First-principles data

compound  symmetry  method  formation energy [eV atom⁻¹]  experiment
zinc blende BeS  -  optB88-vdW  -1.24  formation enthalpy = -56.1 kcal/mol (sphalerite, powder)
orthorhombic Pb4V2O4(Se2O5)(SeO3)4  Fdd2  rev-vdW-DF2  -1.35  -
triclinic Ba6Al4(B6O13)(B6O14)(BO3)2  P-1  rev-vdW-DF2  -2.88  -
orthorhombic Ba2InSbSe5  Cmc2_1  r²SCAN  -1.40  -